DFT results

AlTcSi (space group I4mm) was studied in r²SCAN, where its compression modulus equals 206 GPa.
ZnCu2SiSe2S2 (space group C2) was studied in DD-r²SCANH with spin-orbit coupling, where its calculated band gap equals 2.14 eV.
Lu3Ga5O12 (space group Ia-3d) was studied in r²SCAN, without spin-orbit coupling, over all directions, where its effective mass of electrons equals 0.33 m_e.
A (10-13)-oriented surface of Ti2ZrN (space group P6_3/mmc) was studied in r²SCAN, where its work function Φ equals 3.94 eV.
Within r²SCAN+rVV10 with the gap of HSE06, with independent particles, Li2B2S5 (space group Cmcm) is found to have an Im(ñ) of the film at 193 nm of 0.55 and a n_film(193 nm) of 2.27.
Within r²SCAN+U, a (11-1)-oriented surface of CrCaRaF7 (space group P2_1/c) (without spin polarization) is found to have an E_surf of 0.53 J m⁻².
Within r²SCAN, Ir4Sc5Si10 (space group P4/mbm) is found to have a D_calc of 6.80 g/cm³, a decomposition energy (negative if stable) of -10 meV/atom, a cohesive energy Ec of 5.91 eV/atom and a D(EF) of 0.37 per eV per atom.
Within HSE, Ruddlesden–Popper Ti2Sr3O7 is found to have a calculated minimum direct energy gap of 3.73 eV.
Within r²SCAN, Ca2Na2TeO6 (space group C2/m) is found to have an ion-clamped dielectric constant (r²SCAN) of 2.87.
Within r²SCAN+rVV10, La4Te3 (space group I-43d) is found to have a hyperbolic bandwidth of 0.00 eV, a C* value in CIELAB colour space of 40, a CIELAB lightness of 73, an a* of 16, a CIELAB b* of 37 and a plasma energy (minimum over polarisation directions) of 1.18 eV.
orthorhombic Bi2SiO5 (space group Cmc2_1) was studied in PBE0, where its calculated minimum direct energy gap equals 4.77 eV, its calculated SOC-corrected band gap equals 4.45 eV, its D_calc equals 7.76 g/cm³ and its decomposition energy (negative if stable) equals 22 meV/atom.
Within HSE, Al4PbBaO8 (space group Pm) is found to have a ΔHf of -2.86 eV/atom.
MgAl2GeN4 (space group Pmn21) was studied in DD-RSH-CAM with spin-orbit coupling, where its calculated band gap equals 5.63 eV.
BaFeP2O8 (space group C2/m) was studied in r²SCAN+U, where its volume per atom equals 13.5 Å³/atom.
Al3PdY3Ge2 (space group P-62m) was studied in isotropic Eliashberg theory in r²SCAN, where its Tc (isotropic Migdal–Eliashberg) equals 0.8 K.
NbNd2KO6 (space group C2/m) was studied in r²SCAN (remark: 4f moments left out), where its magnetic moment per atom equals 0.00 μ_B/atom.